crystal	theory	remark	result
GaN(0001) with a Pt7Cu overlayer	r2SCAN with HSE06 band edges	this method failed its lab check	electron barrier height 1.60 eV; hole barrier height 1.55 eV
diamond(001) with a ReO3 overlayer	r2SCAN with HSE06 band edges	this method failed its lab check	electron barrier height 3.73 eV; hole barrier height 1.57 eV
hexagonal NbB2(11-20)/monoclinic HgCdO2(100)	r2SCAN+rVV10	-	shortest interatomic distance across the interface 1.37 Å; interface dipole Δ -0.05 eV
orthorhombic Pd3Te2(010) on a SiO2(001) [I-42d] substrate	r2SCAN+rVV10 with HSE06 band edges	this method failed a lab check: a barrier's change between two metals on one substrate	electron barrier height 3.83 eV; hole barrier height 4.00 eV